DFT results

According to r2SCAN meta-GGA, ScMnPt2 (I4/mmm) has a ρ of 12.45 g/cm³, an energy relative to competing phases of 39 meV/atom, a cohesive energy of 5.66 eV per atom and a DOS at E$_{F}$ of 0.36 per eV per atom. According to r2SCAN+rVV10, tetragonal Ba$_{2}$AgO$_{2}$Cl$_{2}$ (I4/mmm) has a ρ of 5.47 g/cm³, an energy relative to competing phases of -47 meV/atom, a cohesive energy of 4.59 eV per atom and a DOS at E$_{F}$ of 0.10 per eV per atom. According to r2SCAN meta-GGA, Sc3TaRu4 (I4/mmm) has a ρ of 9.31 g/cm³, an energy relative to competing phases of -2 meV/atom, a cohesive energy of 6.31 eV per atom and a DOS at E$_{F}$ of 0.42 per eV per atom. According to r2SCAN meta-GGA, hexagonal TcOs (P$\bar{6}$m2) (no spin) has a ρ of 16.99 g/cm³, a cohesive energy of 7.28 eV per atom and a DOS at E$_{F}$ of 0.696 per eV per atom. At the r2SCAN+rVV10 level, tetragonal InSn$_{2}$Bi (I$\bar{4}$2d) shows a ρ of 6.32 g/cm³, an energy relative to competing phases of 101 meV/atom, a cohesive energy of 2.95 eV per atom and a DOS at E$_{F}$ of 0.11 per eV per atom. At the r2SCAN meta-GGA level, tetragonal U$_{2}$NiSb$_{4}$ (P$\bar{4}$m2) shows a ρ of 9.67 g/cm³, an energy relative to competing phases of -48 meV/atom, a cohesive energy of 4.28 eV per atom and a DOS at E$_{F}$ of 0.50 per eV per atom. According to DFT-LDA, tetragonal Pd$_{8}$Sn$_{2}$As (P4/mmm) has a ρ of 11.42 g/cm³, an energy relative to competing phases of -7 meV/atom and a DOS at E$_{F}$ of 0.42 per eV per atom. At the r2SCAN+rVV10 level, MgH2Se2O8 (P21/c) shows a ρ of 3.35 g/cm³, an energy relative to competing phases of 11 meV/atom and a cohesive energy of 3.85 eV per atom. At the r2SCAN+U+rVV10 level, Sr2MoO4 (Cmce) shows a ρ of 5.55 g/cm³ and an energy relative to competing phases of -4 meV/atom. According to r2SCAN+rVV10, triclinic CrSi$_{8}$As$_{7}$S$_{8}$ (P1) has a ρ of 3.33 g/cm³, an energy relative to competing phases of 172 meV/atom and a cohesive energy of 3.97 eV per atom. At the r2SCAN meta-GGA level, LiV40C16 (P1) (no spin) shows a ρ of 6.15 g/cm³, a cohesive energy of 5.83 eV per atom and a DOS at E$_{F}$ of 0.526 per eV per atom. At the r2SCAN meta-GGA level, tetragonal Ti$_{3}$Si$_{2}$ (P4/mbm) shows a ρ of 4.38 g/cm³, an energy relative to competing phases of 13 meV/atom, a cohesive energy of 5.46 eV per atom and a DOS at E$_{F}$ of 0.75 per eV per atom.